Compound, Symmetry, Functional, Remark, Direction-averaged hole mass m_h (harmonic mean) [mₑ]
Ir2Co2Sb4TeSe3, P1, optB88-vdW+U, doubtful, 0.274